Calculated properties

## tetragonal LuNbO₈Si₂ [I4̄m2, no. 119], (001) biaxial strain, ε = +3%
HSE06@PBE results
calculated electronic band gap: 4.8 eV

## tetragonal Al₄CuRh [P4/mmm, no. 123]
MACE-MPA-0 (machine-learned potential) results
V/N: 17 Å³ per atom